First-principles data

Compound	Symmetry	Method	Remark	Maximum zone-center phonon frequency (no LO-TO splitting) [cm-1]
Cs$_{2}$ZrCl$_{3}$I$_{3}$	#160	DFT (PBE)	without LO-TO splitting	306